Computed values

transition-state theory on HSE06-D3(BJ)//r2SCAN+rVV10 gives the reaction [C4H9S]* + HfCp(OMe)3 → OMe* + [C4H9S]Hf(C5H5)(OMe)2 (HfCp(OMe)3 = (cyclopentadienyl)trimethoxohafnium) at a full inhibitor layer of butanethiol (bound by BuSH + OH* → C4H9S* + H2O; 3.3 per nm²) on amorphous HfO2 surface bearing 6.7 OH groups per nm² (A = 1.19 nm², P = 10 Pa) (remark: not checked against measurements; from a constrained structure, not a true saddle; one patch of a glass that a learned potential made; with estimated vibrations) an E_a(from adsorbed state, 250 °C) in the Arrhenius rate law of 0.33 eV, a log10 of the first-order rate constant for reaction of the adsorbed species, in s⁻¹, at 250 °C of 4.1 and a log10 of the reactive sticking coefficient at 250 °C of -7.9.
transition-state theory on ωB97M-V//r2SCAN+rVV10 gives the reaction O-H* + Ru(acac)2(CO)2 → O-Ru(acac)(CO)2* + Hacac (Ru(acac)2(CO)2 = bis(acetylacetonato)dicarbonylruthenium) at a full inhibitor layer of (dimethylamino)trimethylsilane (bound by SiMe3(NMe2) + H* → SiC3H9* + C2H7N; 0.7 per nm²) on model SiOCH: methylated a-SiO2, 2.8 Si-CH3 nm⁻², 1.4 OH nm⁻² (A = 1.45 nm², P = 10 Pa) (remark: not checked against measurements; from a constrained structure, not a true saddle; one patch of a glass that a learned potential made; the slab may have a lower form; the top may be a constrained point on the way into the layer; with estimated vibrations) a log10 of the net rate per site in s⁻¹ at 150 °C, for this reaction in the absence of competing ones of -15.4, a log10 of the net rate per site in s⁻¹ at 250 °C, for this reaction in the absence of competing ones of -12.0 and a log10 of the net rate per site in s⁻¹ at 350 °C, for this reaction in the absence of competing ones of -9.7.
optB88-vdW//r2SCAN+rVV10 gives the reaction RuO4 → RuO3* + O* at a full inhibitor layer of 2,2,6,6-tetramethyl-3,5-heptanedione (enol) (bound by Hthd → C11H19O2* + ½ H2; 1.7 per nm²), less one molecule per cell, on clean TiN(100) surface (1.78 nm² of surface per supercell) (remark: not checked against measurements; its electronic state is in doubt; other bonds change too) an energy change of reaction from isolated reactants to adsorbed products of -8.04 eV.